At the r2SCAN+rVV10 level, Zn2SnSb2Te in #160 shows a shear modulus of 24 GPa and a Young's modulus of 61 GPa. At the DFT (r2SCAN) level, ScFe3Si2 in #191 shows a shear modulus of 105 GPa and a Young's modulus of 256 GPa. According to r2SCAN+rVV10, SnS6 in P-1 has a shear modulus of 11 GPa and a Young's modulus of 28 GPa. According to r2SCAN+rVV10, NaLiMg3S4 in #156 has a shear modulus of 24 GPa and a Young's modulus of 62 GPa. According to r2SCAN+U, cobaltous arsenate in #166 has a shear modulus of 63 GPa and a Young's modulus of 166 GPa. According to DFT (r2SCAN), TaMn4Al4Si6 in #139 has a shear modulus of 145 GPa and a Young's modulus of 346 GPa. At the DFT (r2SCAN) level, Sr7Sc2Hf4V2As2O17 in #139 shows a shear modulus of 79 GPa and a Young's modulus of 197 GPa. According to DFT (r2SCAN), ZrSn2O4 in #139 has a shear modulus of 46 GPa and a Young's modulus of 110 GPa. At the DFT (r2SCAN) level, Ta5Re2Os8Al5 in I4/mmm shows a shear modulus of 146 GPa and a Young's modulus of 375 GPa. According to DFT (r2SCAN), SrTa2H7 in I41md has a shear modulus of 60 GPa and a Young's modulus of 151 GPa. According to DFT (r2SCAN), Nb2Fe in #123 has a shear modulus of 56 GPa and a Young's modulus of 151 GPa. At the r2SCAN+rVV10 level, MgZnGe2As4 in I-4 shows a shear modulus of 35 GPa and a Young's modulus of 89 GPa. According to DFT (r2SCAN), TeO3 in C2/c has a shear modulus of 26 GPa and a Young's modulus of 69 GPa. At the r2SCAN+rVV10 level, HgSnAs2 in R-3m shows a shear modulus of 30 GPa and a Young's modulus of 80 GPa. At the DFT (r2SCAN) level, K2CrMnH7 in #29 shows a shear modulus of 11 GPa and a Young's modulus of 28 GPa. According to DFT (r2SCAN), ScBN2 in #122 has a shear modulus of 123 GPa and a Young's modulus of 315 GPa. At the DFT (r2SCAN) level, Ti3Ga2 in #139 shows a shear modulus of 67 GPa and a Young's modulus of 170 GPa. According to r2SCAN+U, Sr3CoFeO5 in #8 has a shear modulus of 60 GPa and a Young's modulus of 152 GPa. According to DFT (r2SCAN), TiNb3Fe4Al16 in #123 has a shear modulus of 93 GPa and a Young's modulus of 226 GPa. At the DFT (r2SCAN) level, NbV5Zn2 in #115 shows a shear modulus of 53 GPa and a Young's modulus of 141 GPa. According to DFT (r2SCAN), MgB7 in Amm2 has a shear modulus of 158 GPa and a Young's modulus of 366 GPa. According to DFT (r2SCAN), LiScGaZr2N5 in #156 has a shear modulus of 91 GPa and a Young's modulus of 227 GPa. According to DFT (PBEsol), TiVGa in #194 has a shear modulus of 84 GPa and a Young's modulus of 214 GPa. At the DFT (PBEsol) level, Pa2SiC2 in I4/mmm shows a shear modulus of 96 GPa and a Young's modulus of 244 GPa. According to r2SCAN+U, FeAlO3 in #33 has a shear modulus of 91 GPa and a Young's modulus of 237 GPa. According to DFT (r2SCAN), CoAlS3 in #62 has a shear modulus of 29 GPa and a Young's modulus of 72 GPa. At the r2SCAN+rVV10 level, Cs2CaTe2 in #72 shows a shear modulus of 4 GPa and a Young's modulus of 11 GPa. At the DFT (r2SCAN) level, LaNdCo2 in #160 shows a shear modulus of 15 GPa and a Young's modulus of 39 GPa. At the r2SCAN+U level, Li2FeF4 in Cmmm shows a shear modulus of 25 GPa and a Young's modulus of 69 GPa. According to DFT (r2SCAN), OsV2O6 in #113 has a shear modulus of 111 GPa and a Young's modulus of 291 GPa. According to r2SCAN+rVV10, BaAgSb in #187 has a shear modulus of 28 GPa and a Young's modulus of 69 GPa. At the DFT (r2SCAN) level, ordered Sn0.875Ge0.125O2 in #71 shows a shear modulus of 101 GPa and a Young's modulus of 261 GPa.